Computed values

BEEF-vdW predicts that Hf3SnO8 (space group I-42m, #121) (remark: doubtful: the cell and its end members may not have kept one structure) has an energy of mixing from HfO2 and SnO2 in the P42/nmc structure of -8.485 meV/atom.